Computed values

amorphous In-Ga oxide (In:Ga = 1:1), O atom (bonded to 1 In and 2 Ga; 2.55 Å from the defect) at interstitial H (charge -1; as H on metal; nearest metals Ga at 1.7 Å, In at 2.0 Å, Ga at 2.7 Å, In at 3.3 Å and In at 3.3 Å) | HSE06 on r2SCAN geometries (remark: such values missed their lab check; a learned potential made the glass; usually not the lowest form at this charge) | quadrupole coupling C_Q of ¹⁷O: 6.74 MHz
TiO2 (anatase, 8 f.u.) with Sc on 2 of the Ti sites and 2 Li in interstitial positions, minimum-energy configuration among those examined, at zero applied stress | HSE06 on r2SCAN+rVV10 geometries (remark: the same calculation in r2SCAN+rVV10 missed its lab check; these methods wrongly put other TiO2 phases below rutile) | energy relative to the rutile phase: -73.8 meV per formula unit
gaseous MgF2, name: magnesium difluoride | r2SCAN-D4//ωB97X-D3(BJ) (remark: not checked against measurements) | adiabatic ionization energy: 12.17 eV | vertical electron affinity: 0.46 eV | adiabatic electron affinity: 0.83 eV | anion vertical detachment energy: 1.43 eV
(101) surface of α-cristobalite SiO2 with a single-silanol density of 4.9 nm⁻², C atom (in C8H12Ir; bonded to H, 2 C and Ir; one of 4 alike) of the adsorbed product of the step O-H* + Ir(EtCp)(cod) → O-Ir(cod)* + EtCpH (cod = 1,5-cyclooctadiene), at a coverage of 0.61/nm² | HSE06 ΔSCF on r2SCAN+rVV10 geometries (remark: its lab check passed, but had no case like this; the product may have lower forms) | core-level C 1s binding energy (from the vacuum level of the adsorbate-free surface, calibrated to one measured line): 290.03 eV
amorphous In-Ga-Zn-O (In:Ga:Zn = 10:1:1), O atom (bonded to 4 In at 2.12 to 2.24 Å), no defects, quench #1 | HSE06 on r2SCAN geometries (remark: such values missed their lab check; a learned potential made the glass) | quadrupole coupling C_Q of ¹⁷O: -1.79 MHz
ordered Hf0.5Zr0.5O2 (#7), La_Hf defect, polar orthorhombic phase, Hf and Zr in alternate (001) planes, charge 0, spin 1/2, about C1 symmetry, nucleus: O with 1 Hf at 2.02 Å, 1 Zr at 2.15 Å, 1 O at 2.28 Å and 1 La at 2.51 Å, 2.28 Å from the atom with the most spin | HSE06 hybrid DFT (remark: a lower, rearranged state exists; the defect's images may have set the spin's place) | net p spin on the atom (in its PAW sphere): 0.336 electrons
amorphous In-Ga-Zn-O (In:Ga:Zn = 1:1:2), Ga atom (bonded to 5 O; 2.50 Å from the defect) at an O vacancy (charge 0; the missing O was bonded to 1 In, 1 Ga and 2 Zn; nearest metals Zn at 1.6 Å, In at 1.9 Å, Zn at 2.3 Å, Ga at 2.5 Å and Zn at 3.2 Å) | r2SCAN meta-GGA (remark: such values missed their lab check; a learned potential made the glass; it may ionize in a larger cell; includes a lasting rearrangement of the glass) | quadrupole coupling C_Q of ⁷¹Ga: 24.7 MHz | field-gradient asymmetry η: 0.79
a-InGaZnO4 (cooling rate 270 K/ps), O atom (bonded to 2 In and 2 Ga; 2.81 Å from the defect) at interstitial H (charge +1; as a hydroxyl; nearest metals Zn at 2.5 Å, In at 2.8 Å, In at 2.8 Å, Ga at 3.0 Å and In at 3.1 Å) | r2SCAN meta-GGA (remark: such values missed their lab check; a learned potential made the glass) | quadrupole coupling C_Q of ¹⁷O: 3.33 MHz | field-gradient asymmetry η: 0.56
MoCl5* + B* -> MoCl4* + BCl* on Mo (110) | rev-vdW-DF2 (remark: this method puts whole depositions too far uphill) | reaction energy (each species adsorbed separately): -0.64 eV
4H-SiC (#186), (F_C + F_i) complex, minimum-energy configuration at every charge state | DD-r2SCAN (remark: not checked against measurements) | lowest principal value of the elastic dipole (positive if it expands the crystal) (charge +1, Fermi level at the valence band top): 10.5 eV | middle principal value of the elastic dipole (positive if it expands the crystal) (charge +1, Fermi level at the valence band top): 13.4 eV | highest principal value of the elastic dipole (positive if it expands the crystal) (charge +1, Fermi level at the valence band top): 23.6 eV
LuCd2 (P6/mmm) | r2SCAN meta-GGA (remark: not checked against measurements; the lattice has imaginary phonons at 295 K in one or more functionals) | share of the Fermi surface area (open sheets): 90 % | share of the Fermi surface area (closed hole pockets): 9 %
F at the Σ9 (221)[1-10] symmetric tilt boundary in face-centred cubic Cu, substitutional solute on the Cu site, 5.21 atoms nm⁻² | LAK + Landauer transport (remark: the same calculation in r2SCAN missed its lab check on pure metals' clean boundaries; the solute changed the boundary's structure) | specific resistance added to the clean boundary's: 0.529 fΩ m² | specific resistance: 0.782 fΩ m² | mean electron reflection probability: 47.1 % | Landauer conductance per area: 0.6022 ×10¹⁵ S/m²
tellurobismuthite (Bi2Te3), Cr_Bi defect, Δμi = 0 for all elements, relative to the elemental phases | r2SCAN+rVV10 with HSE06 band edges (remark: not checked against measurements) | formation energy with Fermi level in mid gap: 0.01 eV | most stable charge with Fermi level in mid gap: 0.00 e
SiCl2CH3* → SiClCH3* + Cl* on the Si-terminated NiSi2(111) surface | RPBE//rev-vdW-DF2 (remark: not checked against measurements) | reaction energy (each species adsorbed separately): 0.14 eV
gaseous MoO2(acac)2, 10 Pa in 100 Pa of N2, acac: acetylacetonate | unimolecular rate theory on ωB97M-V//PBE0-D3(BJ) (remark: this method missed its lab check on main-group rates) | log10 of the total one-step unimolecular decomposition rate in s⁻¹ (100 °C): -13.0 | log10 of the total one-step unimolecular decomposition rate in s⁻¹ (200 °C): -7.6 | log10 of the total one-step unimolecular decomposition rate in s⁻¹ (300 °C): -4.1 | log10 of the total one-step unimolecular decomposition rate in s⁻¹ (400 °C): -1.4 | temperature at which the total one-step unimolecular decomposition rate reaches 0.01 s⁻¹: 375 °C
thermal ALD of RhAl on Al/Rh-terminated RhAl(110) from [RhCl(PF3)2]2, then Al(N(CH3)2)3, then H2, doses: 10 Pa for 2 s then 100 Pa for 10 s then 100 Pa for 10 s, with 5 s purges | a mean-field microkinetic model on r2SCAN+rVV10//rev-vdW-DF2 (worse than guessing on published processes) (remark: this model missed its lab check; growth from the precursor alone may be false; no growth of RhAl, with solid AlN favoured; that may be false, as this functional puts deposition too far uphill; not yet steady; a gap in growth may be false, as a full layer can jam in the model) | net Al growth per cycle (100 °C): 0.051 atoms/nm² | net Rh growth per cycle (100 °C): 0.051 atoms/nm²